I substituting for Te in Ga2S2Te (space group I41md) (1 in 6) was studied in HSE (remark: doubtful: it includes the strain energy of another functional's geometry), where its energy of substitution equals 1.47 eV.

Within GGA-PBEsol, intermetallic NiIn₃ (space group P4₂/mnm) is found to have a formation energy from the elements of -0.09 eV/atom.

Within GGA-PBEsol, a (010) film of Sc3In2Se6 (about 12 Å thick (on the ordered crystal's own axes), with Al for the outermost In) is found to have an average distance from each atom to its closest neighbor of 2.639 Å, an out-of-plane distance between the outermost atoms of 9.668 Å and a nearest-neighbor distance between a substituted site and the rest of the film of 2.798 Å.

Within r²SCAN, S substituting for As in CuGa3As2Se2 (space group P-4m2) (1 in 8) is found to have an a-axis length of 3.994 Å, a lattice parameter c of 11.23 Å, an average distance from the dopant site to its 4 nearest neighbors of 2.471 Å and a relative change in volume per atom of 0.445 %.

the terbium silver silicide TbAg₂Si₂ (space group I4/mmm) was studied in HSE, where its electronic density of states near the Fermi level (within about 0.4 eV) equals 0.189 states/eV per atom, its spin polarisation near the Fermi level equals 2.44 % and its maximum site-projected spin moment equals 6.084 μ_B.

Cs₂MoOBr₅(100) surface (space group I4mm) (3.7-Å-thick slab) was studied in HSE, where its electron affinity equals 3.90 eV.

The Asᵢ× defect in ordered In₀.₅Ga₀.₅As (space group R3) (32 atoms per supercell, pure elements as reference) was studied in r²SCAN, where its E_form equals 2.33 eV.

Within r²SCAN, the N_C× defect in Ti₅Al₂CN₂ (space group R-3m) (40 atoms per supercell, pure elements as reference) is found to have an E_form of -2.07 eV.

Within r²SCAN, intermetallic Hf₂Fe₃Sn(10-10) surface (space group P6₃/mmc) (13.1-Å-thick slab) (remark: doubtful: it includes the strain energy of another functional's geometry) is found to have a surface energy σ of 2.43 J/m².

ordered LaGa₀.₅Al₂.₅(010) surface (space group Amm2) (16.5-Å-thick slab) was studied in HSE (remark: doubtful), where its electronic density of states near the Fermi level (within about 0.2 eV) equals 0.390 states/eV per atom.

A neutral In vacancy in Ti3InO (space group Cmcm) (30-atom cell, from the pure elements) was studied in vdW-DF2 (remark: doubtful: it includes the strain energy of another functional's geometry), where its E_form equals 1.05 eV.

Within r²SCAN, the Sc_Ti defect (next to 2 Ir and 6 Ru) in intermetallic Ti₆Ru₅Ir (space group Immm) (1/12 substitution) is found to have an energy of substitution of 0.02 eV.

Within LDA, a two-dimensional (2D) nanosheet of ZnTeMoO₆ (space group P2₁2₁2) (2 layers thick) is found to have a valence band maximum below the vacuum level of 8.11 eV.

MnFeCo₃PtNi₂ (space group P2/m) was studied in r²SCAN, where its bulk modulus B0 equals 195 GPa.

The Va_Ga× defect (site 1 of 3) in ordered CuGa₀.₇₅Al₀.₂₅O₂ (space group P2/m) (32-atom host supercell) was studied in r²SCAN, where its mean outward displacement of first-shell atoms from the defect site equals 0.123 Å and its largest host-atom relaxation distance equals 0.150 Å.

A neutral C vacancy in LaScC (space group Pmmn) (36-atom cell) was studied in HSE (remark: doubtful: the average over energy may be far from the value at the Fermi level itself, and can even change the other way), where its electronic density of states near the Fermi level (within about 0.4 eV) equals 0.607 states/eV per atom.